Computed values

crystal, system, method, remark, (+2/+1) charge transition level above the VBM of orthorhombic Hf0.5Zr0.5O2 [eV], (+1/0) charge transition level above the VBM of orthorhombic Hf0.5Zr0.5O2 [eV]
single oxygen vacancy near the interface between (100)-oriented orthorhombic Hf0.5Zr0.5O2 and the amorphous SiO2 beneath it, "0.4 Å into the orthorhombic Hf0.5Zr0.5O2 from interface 2, at a site bonded to 1 Hf + 1 Zr", TASK, one site in one model; a metastable level in HSE06; the same calculation in HSE06 missed its lab check, 4.17, 4.06